InBi [P63mc] / r²SCAN+rVV10 / small-sphere absorption in water over the 400–700 nm range: 10 μm²/μm³ / small-sphere absorption in water over the 700–1350 nm range: 2.4 μm²/μm³
Cm3Si2S8Br [#15] / r²SCAN / net magnetic moment: 7 μB per formula unit / J_s: 0.25 T
K3PdIn3O8 [R-3m] / r²SCAN / EFG tensor eigenvalue V_zz for K: -5.25 ×10²¹ V/m² / EFG asymmetry parameter η at the K site: 0.19 / modulus of the potassium nuclear quadrupole coupling e²Qq/h: 7.65 MHz / highest nuclear quadrupole resonance frequency of potassium: 3.85 MHz / EFG tensor eigenvalue V_zz for In: 9.73 ×10²¹ V/m² / EFG asymmetry parameter η at the In site: 0.07
Ba3LaNp2O9 [#8] / r²SCAN / m_e* along b: 23 m_0